1. olivine-type NaHoGeO<sub>4</sub>: r²SCAN holmium 5d occupation number per atom 1.2, centroid of the occupied Ho 5d PDOS (E<sub>VBM</sub> = 0) -2.28 eV, germanium 4s occupation number per atom 0.5, centroid of the occupied Ge 4s PDOS (E<sub>VBM</sub> = 0) -6.11 eV, germanium 4p occupation number per atom 1.0, centroid of the occupied Ge 4p PDOS (E<sub>VBM</sub> = 0) -3.32 eV
2. YbGeTe<sub>3</sub> (space group P-31m, #162): r2SCAN+rVV10 ytterbium 5d occupation number per atom 1.9, ytterbium 4f occupation number per atom 13.5, occupied Yb 4f band center relative to the Fermi level -1.14 eV, germanium 4s occupation number per atom 1.4, occupied Ge 4s band center relative to the Fermi level -8.74 eV, germanium 4p occupation number per atom 2.5
3. FeCo5 (space group P-62m): r²SCAN iron 3d occupation number per atom 6.7, occupied Fe 3d band center relative to the Fermi level -2.80 eV, cobalt 3d occupation number per atom 7.8, occupied Co 3d band center relative to the Fermi level -2.63 eV
4. Rh<sub>5</sub>Zn<sub>4</sub>Ge (space group P4/mmm, #123): r²SCAN germanium 4p occupation number per atom 2.7, occupied Ge 4p band center relative to the Fermi level -5.01 eV
5. Rb3Ta2BS11 (space group Cc): r2SCAN+rVV10 rubidium 4p occupation number per atom 6.0, centroid of the occupied Rb 4p PDOS (E<sub>VBM</sub> = 0) -10.03 eV, tantalum 5d occupation number per atom 3.7, boron 2p occupation number per atom 2.3, sulfur 3p occupation number per atom 4.5, centroid of the occupied S 3p PDOS (E<sub>VBM</sub> = 0) -2.50 eV
6. C<sub>6</sub>H<sub>10</sub>N<sub>4</sub>O<sub>8</sub>S<sub>2</sub>Zn (space group P-1, #2): r2SCAN+rVV10 zinc 3d occupation number per atom 10, centroid of the occupied Zn 3d PDOS (E<sub>VBM</sub> = 0) -3.78 eV, carbon 2p occupation number per atom 2.8, centroid of the occupied C 2p PDOS (E<sub>VBM</sub> = 0) -4.38 eV, oxygen 2p occupation number per atom 4.9, centroid of the occupied O 2p PDOS (E<sub>VBM</sub> = 0) -3.19 eV
7. Rb2NaWF6 (space group Fm-3m): r2SCAN+U rubidium 4p occupation number per atom 6.0, centroid of the occupied Rb 4p PDOS (E<sub>VBM</sub> = 0) -10.51 eV, tungsten 5d occupation number per atom 3.8, centroid of the occupied W 5d PDOS (E<sub>VBM</sub> = 0) -2.55 eV, fluorine 2p occupation number per atom 5.7, centroid of the occupied F 2p PDOS (E<sub>VBM</sub> = 0) -4.90 eV
8. Cs₃La₂DyTe₆ (space group C2/m): r2SCAN+rVV10 tellurium 5s occupation number per atom 1.7, centroid of the occupied Te 5s PDOS (E<sub>VBM</sub> = 0) -9.84 eV, tellurium 5p occupation number per atom 4.8, centroid of the occupied Te 5p PDOS (E<sub>VBM</sub> = 0) -1.30 eV
9. ZrNiRhIr (space group Pmmm, #47): r²SCAN zirconium 4d occupation number per atom 3.0, occupied Zr 4d band center relative to the Fermi level -3.10 eV, nickel 3d occupation number per atom 8.8, occupied Ni 3d band center relative to the Fermi level -1.82 eV, rhodium 4d occupation number per atom 8.3, occupied Rh 4d band center relative to the Fermi level -2.75 eV
10. LaMg<sub>9</sub>Rh<sub>2</sub> (space group I4<sub>1</sub>/amd, #141): r²SCAN lanthanum 5d occupation number per atom 2.9, occupied La 5d band center relative to the Fermi level -1.35 eV, lanthanum 4f occupation number per atom 0.1, occupied La 4f band center relative to the Fermi level -0.97 eV, rhodium 4d occupation number per atom 9.0, occupied Rh 4d band center relative to the Fermi level -2.07 eV
11. La2NiIr4Ge3 (space group P-4m2): r²SCAN lanthanum 5d occupation number per atom 2.1, occupied La 5d band center relative to the Fermi level -2.94 eV, lanthanum 4f occupation number per atom 0.2, occupied La 4f band center relative to the Fermi level -2.11 eV, nickel 3d occupation number per atom 8.8, occupied Ni 3d band center relative to the Fermi level -1.87 eV
12. Ti<sub>2</sub>Ir<sub>2</sub>GaAl (space group P-6m2, #187): r²SCAN titanium 3d occupation number per atom 2.8, occupied Ti 3d band center relative to the Fermi level -2.13 eV, iridium 5d occupation number per atom 8.1, occupied Ir 5d band center relative to the Fermi level -3.15 eV, gallium 4s occupation number per atom 1.2, occupied Ga 4s band center relative to the Fermi level -7.75 eV